Formula	Symmetry	Method	Magnetic moment [μB per atom]
Ge3La5	I4/mcm	DFT (r2SCAN)	0.00
YFeCoB2	I-4m2	DFT (r2SCAN)	0.00
Br6MnRb2Sn	Fm-3m	r²SCAN+U+rVV10	0.00
Fe2WZn	Fm-3m	DFT (r2SCAN)	0.00